trigonal BaRhTeO6(11-20) surface in P312, No. 149 (film 5.2 angstroms in thickness) was studied in PBEsol, where its VBM depth below vacuum equals 5.7 eV.

A neutral hydrogen interstitial (H_i) in tetragonal PdCu2 in I4/mmm, No. 139 (supercell of 27 atoms, under palladium-rich conditions) was studied in MACE-MPA-0 (machine-learned potential), where its formation energy E_f equals 0.1 eV.

Within MVS, cubic CoCuAl2 in Fm-3m, No. 225 is found to have a computed energy band gap of 0.0 eV.

Within r2SCAN, tetragonal HfZrSn(100) surface in P4/nmm, No. 129 (film 10.2 angstroms in thickness) is found to have a vacuum work function of 4.0 eV.

Within HSE06, 2H-Ge is found to have a computed largest gap near EF of 0.360 eV and a computed E_gap (HOMO-LUMO) of 0.360 eV.

orthorhombic SrAu2SnS4(010) surface in I222, No. 23 (film 19.0 angstroms in thickness) was studied in r²SCAN-L, where its CBM depth below vacuum equals 4.0 eV.

tetragonal KLiZnTe2 in I-4m2, No. 119 was studied in HSE06, where its cell volume per atom equals 29 A^3/atom.

A freestanding sheet of rhombohedral NiSeS in R-3m, No. 166 (1 monolayer) was studied in MACE-MPA-0 (machine-learned potential) (remark: doubtful: it includes the strain energy of another functional's geometry), where its formation energy equals -0.2 eV atom⁻¹.